Calculated properties

Compound & Case & Functional & Remark & Migration barrier in the easiest direction minus the bulk's [eV] & Migration barrier in the easiest direction minus the bulk's, plus the segregation energy [eV] \\
\hline
diffusion of the Co vacancy along the coincidence interface of B20 CoSi(001) with Ru(0001) & matched at 5:15 surface cells, rotated by 11.6°, Ru strained by 2.5% and -1.4% & PBEsol & the same calculation in r2SCAN missed its lab check; an idealized interface; not relaxed in its magnetic state; the saddle's electronic state is unsure; the interface was relaxed in a higher electronic state & -0.71 & -1.40 \\